amorphous In-Ga oxide (In:Ga = 1:2), O atom (bonded to 2 In and 1 Ga; 3.97 Å from the defect) at an O vacancy holding one H (charge -1; as H on metal; the missing O was bonded to 2 In and 2 Ga; nearest metals In at 1.8 Å, Ga at 2.0 Å, In at 2.1 Å, Ga at 2.5 Å and Ga at 3.7 Å) | HSE06 on r2SCAN geometries (remark: such values missed their lab check; a learned potential made the glass; metals trap two of the electrons, and in HSE06 such forms are almost never as stable as charge +1) | ¹⁷O QCC (C_Q) 4.56 MHz
amorphous phase of In-Ga-Zn-O with 3:2:1 cation stoichiometry, O atom (bonded to 3 In and 1 Ga; 3.71 Å from the defect) at an O vacancy holding one H (charge -1; as H on metal; the missing O was bonded to 1 In, 2 Ga and 1 Zn; nearest metals Ga at 1.8 Å, In at 1.9 Å, Ga at 2.3 Å, Zn at 2.3 Å and Ga at 3.5 Å) | HSE06 on r2SCAN geometries (remark: such values missed their lab check; a learned potential made the glass; metals trap two of the electrons, and in HSE06 such forms are almost never as stable as charge +1; the sign means little, as η is near 1) | ¹⁷O QCC (C_Q) -1.62 MHz
amorphous In-Ga-Zn oxide (In:Ga:Zn = 2:3:1), O atom (bonded to 3 Ga; 2.57 Å from the defect) at an O vacancy holding one H (charge -1; as H on metal; the missing O was bonded to 2 In and 2 Ga; nearest metals In at 1.6 Å, In at 2.1 Å, Ga at 2.2 Å, Ga at 2.3 Å and Zn at 3.4 Å) | HSE06 on r2SCAN geometries (remark: such values missed their lab check; a learned potential made the glass; metals trap two of the electrons, and in HSE06 such forms are almost never as stable as charge +1) | ¹⁷O QCC (C_Q) 4.43 MHz
amorphous In2O3, O atom (of a hydroxyl; neighbours In at 2.34 Å (which has 6 O), In at 2.37 Å (6 O), In at 2.38 Å (5 O), In at 2.48 Å (6 O); H at 0.983 Å; 0.98 Å from the defect) at interstitial H (charge -1; as a hydroxyl; nearest metals In at 2.4 Å, In at 2.6 Å, In at 2.6 Å, In at 2.9 Å and In at 2.9 Å) | LAK on r2SCAN geometries (remark: such values missed their lab check; a learned potential made the glass; it may ionize in a larger cell; metals trap two of the electrons, and in HSE06 such forms are almost never as stable as charge +1; includes a lasting rearrangement of the glass) | ¹⁷O QCC (C_Q) -4.11 MHz | electric field gradient asymmetry parameter 0.36
a-Ga-Zn-O (cation ratio Ga:Zn = 1:1), O atom (bonded to 4 Zn at 1.94 to 1.99 Å), quenched, defect-free, sample ID 7 | LAK on r2SCAN geometries (remark: such values missed their lab check; a learned potential made the glass) | ¹⁷O QCC (C_Q) 0.74 MHz
amorphous phase of In-Ga-Zn-O with 1:4:1 cation stoichiometry, O atom (bonded to 3 Ga; 2.69 Å from the defect) at an O vacancy holding one H (charge +1; as H on metal; the missing O was bonded to 1 In, 2 Ga and 1 Zn; nearest metals Ga at 1.8 Å, Zn at 2.1 Å, Ga at 2.3 Å, In at 2.4 Å and Ga at 3.5 Å) | HSE06 on r2SCAN geometries (remark: such values missed their lab check; a learned potential made the glass) | ¹⁷O QCC (C_Q) 5.09 MHz
a-In-Zn-O (cation ratio In:Zn = 2:1), O atom (bonded to 3 In; 2.92 Å from the defect) at interstitial H (charge -1; as a hydroxyl; nearest metals Zn at 2.4 Å, In at 2.5 Å, Zn at 2.6 Å, In at 2.8 Å and In at 3.1 Å) | DFT-r2SCAN (remark: such values missed their lab check; a learned potential made the glass; metals trap two of the electrons, and in HSE06 such forms are almost never as stable as charge +1; includes a lasting rearrangement of the glass; the sign means little, as η is near 1) | ¹⁷O QCC (C_Q) 3.64 MHz | electric field gradient asymmetry parameter 0.96
a-In-Zn-O (cation ratio In:Zn = 1:2), O atom (bonded to 2 In and 2 Zn; 2.84 Å from the defect) at an O vacancy (charge 0; the missing O was bonded to 2 In and 2 Zn; nearest metals In at 1.5 Å, Zn at 1.9 Å, Zn at 2.4 Å, In at 2.5 Å and Zn at 2.9 Å) | DFT-r2SCAN (remark: such values missed their lab check; a learned potential made the glass; includes a lasting rearrangement of the glass) | ¹⁷O QCC (C_Q) -2.40 MHz | electric field gradient asymmetry parameter 0.31